Computed values

Al3Sc (Pm-3m, No. 221), L1₂ structure, superimposed hydrostatic pressure of 4 GPa, [111] tension, other stresses relaxed, stress and strain relative to the pressurized cell
functional: RPBE
remark: past the first instability in r2SCAN
σ_true (tension, ε = 17.5%): 17.0 GPa
σ_true (tension, ε = 20%): 17.4 GPa
σ_true (tension, ε = 22.5%): 17.6 GPa
σ_true (tension, ε = 25%): 17.8 GPa
σ_true (tension, ε = 27.5%): 18.0 GPa
σ_true (tension, ε = 30%): 18.0 GPa

CoAl (Pm-3m), in uniaxial strain normal to (100), lateral lattice held
functional: RPBE
remark: past the first instability in r2SCAN
σ_true (tension, ε = 30%): 29.3 GPa
σ_true (tension, ε = 33%): 30.3 GPa
σ_true (tension, ε = 36%): 31.3 GPa
σ_true (tension, ε = 39%): 32.1 GPa
σ_true (tension, ε = 42%): 32.8 GPa
σ_true (tension, ε = 45%): 33.4 GPa

Ru (P63/mmc, No. 194), ordered Sn-for-Ru substitution (1 per 16 Ru sites), cell formula Ru15Sn, SG P-6m2, charge 0, tensile axis [0001], other σ_ij = 0
functional: RPBE
σ_true (tension, ε = 15%): 27.4 GPa
σ_true (tension, ε = 17.5%): 26.1 GPa

InP (F-43m), ordered alloy with Ge on 1 of 8 In sites, neutral In7GeP8 cell of symmetry F-43m, in tension along [111], other stresses relaxed
functional: DFT (PBEsol)
σ_true (tension, ε = 1%): 0.80 GPa
σ_true (tension, ε = 2.5%): 2.05 GPa
σ_true (tension, ε = 5%): 4.20 GPa
σ_true (tension, ε = 7.5%): 6.33 GPa
σ_true (tension, ε = 10%): 8.28 GPa
σ_true (tension, ε = 12.5%): 9.90 GPa

GeTe (R3m, No. 160), polar rhombohedral, pulled along [2-1-10], all other stress components relaxed to zero
functional: RPBE
remark: past the first instability in r2SCAN
σ_true (tension, ε = 5%): 2.66 GPa
σ_true (tension, ε = 7.5%): 3.84 GPa
σ_true (tension, ε = 10%): 4.86 GPa
σ_true (tension, ε = 12.5%): 5.64 GPa
σ_true (tension, ε = 15%): 6.12 GPa
σ_true (tension, ε = 17.5%): 6.49 GPa

Mo (Im-3m, No. 229), ordered Mg-for-Mo substitution (1 per 16 Mo sites), charge-neutral Mo15Mg cell with Pm-3m symmetry, uniaxial tensile loading along [100], all other stress components relaxed to zero
functional: RPBE
σ_true (tension, ε = 15%): 22.6 GPa